First-principles data

- an N vacancy with added 2 H near the interface of Al2O3 on GaN(0001), 4.1 Å into the GaN from interface 1, the Ga face, (0001), of GaN against Al2O3: HSE06 hybrid DFT (remark: one site in one model; this method missed its lab check) isotropic Ga-69 hyperfine coupling of the atom with the most spin (charge state +2) 1896.5 MHz
- V_O–F complex near the SiO2/polar GaN interface, 1.2 Å into the amorphous SiO2 from interface 1, the Ga face, (0001), of GaN against SiO2: HSE06 hybrid DFT (remark: one site in one model; this method missed its lab check) isotropic Ga-69 hyperfine coupling of the atom with the most spin (charge state 0) 3632.3 MHz